Computed values

A C atom (bonded to 3 H and N; one of 10 alike) of intact adsorbed Ta(NMe2)5 on amorphous HfO<sub>2</sub> bearing 6.7 OH groups per square nanometer (surface concentration Γ = 0.84 nm⁻²) was studied in PBEsol ΔSCF on r2SCAN+rVV10 geometries (remark: not checked against measurements; one small patch, and a learned potential made the glass; a bond of the surface opens), where its ΔE<sub>B</sub>(C 1s) relative to C bonded to 3 H and N in the free Ta(NMe2)5 molecule equals -0.73 eV.